Within ωB97M-V/SMD//B3LYP-D4 with no outer waters and a literature proton hydration energy, the aqueous equilibrium [MoO(OH)3(H2O)] + Cl⁻ + H⁺ ⇌ [MoOCl(OH)2(H2O)2] (remark: not checked against measurements, and ωB97M-V/SMD's mean absolute error on binding constants is 8.1 log units) is found to have a log10 of the equilibrium constant at 25 °C of 6.8 and a standard Gibbs energy of reaction at 25 °C of -38.6 kJ/mol.

Interstitial P in cubic aluminum antimonide was studied in HSE06 (remark: a lower state may be missing; a further charge may be stable; this method missed its lab check), where its highest stable charge equals 1 e and its lowest stable charge equals -1 e.

Al-doped ferroelectric HfO$_2$ (Pca21, 6.25% cation substitution, 1.56% of O sites vacant for charge compensation) with dopants filling adjacent (001) cation planes one after another (zero stress, Hf$_{30}$Al$_2$O$_{63}$ supercell, single domain, axis 1 ∥ long axis, axis 3 ∥ P (fluorite reference)) was studied in r2SCAN+rVV10 (remark: not checked against measurements), where its piezoelectric constant d33 equals -2.0 pm/V, its piezoelectric constant d31 equals -4.5 pm/V, its piezoelectric constant d32 equals -1.2 pm/V, its piezoelectric constant d15 equals -4.2 pm/V, its piezoelectric constant d24 equals 6.7 pm/V and its piezoelectric constant d33,f of a clamped film (along c) equals -3.54 pm/V.

Within PBEsol ΔSCF on r2SCAN+rVV10 geometries, a surface Ru atom (bonded to 6 Al and 4 Ru, and to 2 Cl of the adsorbate; 0.2 Å above the adsorbate-free surface's top heavy atom) beside reacted InCl3 (split into ClIn (on Ru) and 2 × Cl (on Al and Ru)) on bare RuAl(110) (coverage 1.00 per nm²) (remark: its lab check passed, but had no case like this; its calibration, in a metal, may not carry over; other products may be lower) is found to have a core-level Ru 3d5/2 binding energy (from the Fermi level, calibrated to one measured line) of 278.89 eV.

Within r2SCAN + Boltzmann transport with a constant relaxation time, LuAu4 (I4/m) (r2SCAN structure) (remark: this method missed its lab check on Hall coefficients for a constant mean free path) is found to have an ordinary weak-field Hall coefficient at 295 K (negative if electron-like) (field along a) of 2.09 ×10⁻¹⁰ m³/C, an ordinary weak-field Hall coefficient at 295 K (negative if electron-like) (field along c) of -0.980 ×10⁻¹⁰ m³/C and an ordinary weak-field Hall coefficient at 295 K (negative if electron-like) (averaged over directions) of 1.07 ×10⁻¹⁰ m³/C.

Within r2SCAN+rVV10, CF$_3$COOH on NH$_2$/OH/NH-terminated amorphous Si$_2$N$_2$O (1.7/3.4/3.4 groups per nm²) (molecular adsorbate, areal density 0.85 nm⁻²) (remark: one small patch, and a learned potential made the glass; the surface is metastable, as it has a lower form; at best metastable, as a reacted form is lower in r2SCAN+rVV10) is found to have a deformation energy of the surface of 0.24 eV, a deformation energy of the adsorbate of 0.11 eV, an interaction energy of the deformed adsorbate and surface of -1.41 eV and a nonlocal dispersion term of the adsorption energy of -0.28 eV.

the transition state of the gas-phase silylation Ru(Me-amd)2(CO)2 + SiH4 → Ru(Me-amd)(SiH3)(CO)2 + HMe-amd (singlet path; HMe-amd: N,N'-dimethylacetamidine, Me-amd: N,N'-dimethylacetamidinate) was studied in ωB97X-D3(BJ), where its Ru-N distance (breaking bond) equals 2.11 Å, its Ru-N Mayer bond order (breaking bond) equals 0.56, its H-Si distance (breaking bond) equals 1.66 Å, its H-Si Mayer bond order (breaking bond) equals 0.42, its Ru-Si distance (forming bond) equals 2.49 Å and its Ru-Si Mayer bond order (forming bond) equals 0.63.

Hf_W with an adjacent S vacancy in freestanding single-layer 2H-WS$_2$ was studied in rev-vdW-DF2 (remark: such values missed their lab check), where its transition level above valence band (0/-1) equals 0.57 eV, its transition level below conduction band (0/-1) equals 1.29 eV, its transition level relative to the vacuum level (0/-1) equals -5.36 eV, its transition level above valence band (-1/-2) equals 1.62 eV, its transition level below conduction band (-1/-2) equals 0.24 eV and its transition level relative to the vacuum level (-1/-2) equals -4.31 eV.

Within ωB97M-V//ωB97X-D3(BJ), the MoO$_2$(C$_2$H$_5$)Cl···Zn(C$_2$H$_5$)Cl product complex formed by gas-phase ligand exchange between MoO$_2$Cl$_2$ and Zn(C$_2$H$_5$)$_2$ (singlet spin state) (remark: not checked against measurements) is found to have an enthalpy at 298 K relative to the separated reactants of -103.2 kJ/mol.

N$_2$H$_4$* on F-precovered Ir(111), 13.6 F nm⁻² (supercell area of 1.03 nm²) was studied in RPBE//rev-vdW-DF2 (remark: the same calculation in rev-vdW-DF2 missed its lab check on clean surfaces), where its adsorption energy (negative if bound) equals -3.10 eV and its change in adsorption energy from the clean surface (positive if weaker) equals -2.36 eV.

F trapped at a vacancy of N in tetragonal Ti$_2$N (dititanium nitride) (P4$_2$/mnm) (F adjacent to 6 Ti) was studied in RPBE on rescaled r2SCAN geometries (remark: not checked against measurements), where its binding energy of interstitial F to the vacancy (positive if they attract, without zero-point energy) equals 0.72 eV and its binding energy of interstitial F to the vacancy (positive if they attract, with zero-point energy from r2SCAN) equals 0.71 eV.

Within r2SCAN-D4/SMD//B3LYP-D4, the aqueous cleavage of the Si-C bond of SiF3-CH3 (a cluster model of a low-k organosilicate) by OH⁻ (2 further explicit waters, etchant at 1 mol/L, associative path) (remark: this method missed its lab check) is found to have a Gibbs energy of the reactant complex relative to the separated reactants (25 °C) of 30.2 kJ/mol, a Gibbs energy of the first transition state relative to the separated reactants (Si-O forms and H transfer, 25 °C) of 33.2 kJ/mol, a Gibbs energy of the intermediate relative to the separated reactants (adduct, 25 °C) of -52.4 kJ/mol, a Gibbs energy of the second transition state relative to the separated reactants (Si-O forms, Si-C breaks and H transfer, 25 °C) of 75.5 kJ/mol and a Gibbs energy of the product complex relative to the separated reactants (25 °C) of -155.1 kJ/mol.

The reaction O-H* + RuCp2 → O-Ru(C5H5)* + CpH (RuCp2 = bis(cyclopentadienyl)ruthenium) on hydroxylated monoclinic ZrO2(-111), with 4.5 bridging OH per nm² (1.33 nm² cell) was studied in r2SCAN+rVV10, where its length of the new Ru-O bond in the product equals 1.88 Å.

The ligand transfer F* + AlCl2(CH3) → Cl* + AlFCl(CH3), which hands Cl to a top Zn atom (originally bonded to 4 F and 1 O) on fluorinated wurtzite ZnO(10-10), with 11.9 F per nm² (1.34 nm² cell) was studied in transition-state theory on rev-vdW-DF2//r2SCAN+rVV10 (remark: r2SCAN+rVV10 missed its lab check on barriers; a higher saddle may lie on the way; a lower path may exist; the products lie above the transition state; the surface is metastable, as it has a lower form), where its log10 of the rate constant of crossing the barrier in s⁻¹ (from the adsorbed state, 150 °C) equals 11.5, its log10 of the rate constant of crossing the barrier in s⁻¹ (from the adsorbed state, 250 °C) equals 11.7 and its log10 of the rate constant of crossing the barrier in s⁻¹ (from the adsorbed state, 350 °C) equals 11.7.

Within r2SCAN-D4//PBE0-D3(BJ), the gas-phase reaction GaCl2(dmp) → GaCl2 + dmp (dmp: 3-dimethylaminopropyl) (remark: not checked against measurements) is found to have a bond dissociation enthalpy at 298 K of 380.6 kJ/mol.

GaMe3 adsorbed on W(110), with half a layer of O in threefold hollows (2×1) (molecular adsorbate, areal density 0.88 nm⁻²) was studied in r2SCAN+rVV10 (remark: at best metastable, as a reacted form is lower in r2SCAN+rVV10), where its net Bader charge on the adsorbate equals -0.01 e and its work function change on adsorption equals 0.13 eV.

Within DD-PBE0, chlorine incorporated in place of oxygen in an amorphous oxide of In, Ga and Zn in the atomic ratio 1:1:4 (nearest neighbors of the original O atom: Ga (1.84 Å), Zn (1.99 Å), In (2.18 Å), Zn (2.25 Å), E$_F$ = E$_C$, vs. ½Cl$_2$ and ½O$_2$) (remark: a learned potential made the glass; not checked against measurements; one site in one model) is found to have a formation energy (charge +1) of 2.43 eV and a formation energy (charge -1) of 2.48 eV.

OH-terminated 4H-SiC(0001) (one OH per surface Si) with 6.1 OH/nm² replaced by Cl (0.98 nm² supercell) was studied in r2SCAN+rVV10 (remark: on the hexagonally stacked one of this polytype's two terraces; the starting surface has a lower form), where its mean Bader charge before the modification (surface Si bonded to 1 Cl of the added atoms) equals 3.02 e, its mean Bader charge after the modification (surface Si bonded to 1 Cl of the added atoms) equals 2.93 e, its mean length of the intact back bonds to C before the modification (surface Si bonded to 1 Cl of the added atoms) equals 1.877 Å and its mean length of the intact back bonds to C after the modification (surface Si bonded to 1 Cl of the added atoms) equals 1.877 Å.

Within r2SCAN, slip by 1/2[1-10] on (111) in cubic GaN (gallium nitride) (F$\bar{4}$3m) (glide set) (remark: not checked against measurements) is found to have a unstable stacking fault energy (relaxed only along the normal) of 6849 mJ/m², a fraction of the slip at the energy's maximum (relaxed only along the normal) of 0.5 and a greatest restoring stress (relaxed only along the normal) of 77.93 GPa.

gaseous BH3(SMe2) (name: (dimethyl sulfide)trihydridoboron) was studied in ωB97M-V without VV10//ωB97X-D3(BJ), where its dipole moment equals 4.65 D.

Within r2SCAN, an O atom (bonded to 2 In and 1 Ga at 1.83 to 2.19 Å) in amorphous InGaZnO4 of low density (5.53 g/cm³) (defect-free, quenched sample 5) (remark: such values missed their lab check; a learned potential made the glass) is found to have a quadrupole coupling C_Q of ¹⁷O of 5.26 MHz and a field-gradient asymmetry η of 0.55.

Within harmonic transition-state theory on r2SCAN+rVV10//rev-vdW-DF2, the reaction CH3C* → CH3* + C* on Co(0001) (remark: the same calculation in rev-vdW-DF2 missed its lab check on barriers) is found to have a log10 of the forward rate constant in s⁻¹ (200 °C) of -7.1, a log10 of the forward rate constant in s⁻¹ (300 °C) of -3.6, a log10 of the forward rate constant in s⁻¹ (400 °C) of -1.1 and a log10 of the backward rate constant in s⁻¹ (300 °C, per site at unit coverages) of 3.5.

the dissociation step CO(a) → C(a) + O(a) on Rh(111) with a pre-existing adlayer of 4.0 C atoms per nm² (supercell area of 1.01 nm²) was studied in r2SCAN+rVV10//rev-vdW-DF2 (remark: not checked against measurements; the slab's lower magnetic state isn't used), where its reaction energy (each species adsorbed separately) equals 1.62 eV.

MoF6 adsorbed on a full inhibitor layer of acetic acid (bound by AcOH + NH2* → C2H3O2* + NH3; 4.3 per nm²) on a-Si$_3$N$_4$ slab terminated by NH$_2$ (4.3 nm⁻²) and NH (4.3 nm⁻²) (surface cell area 1.16 nm²) was studied in transition-state theory on optB88-vdW//r2SCAN+rVV10 (remark: not checked against measurements; one patch of a glass that a learned potential made; the slab has a lower form; with estimated vibrations), where its Arrhenius activation energy of molecular desorption (400 °C) equals 0.55 eV, its log10 of the rate constant of molecular desorption in s⁻¹ (250 °C) equals 10.0, its log10 of the rate constant of molecular desorption in s⁻¹ (400 °C) equals 11.2 and its log10 of the rate constant of molecular desorption in s⁻¹ (550 °C) equals 11.9.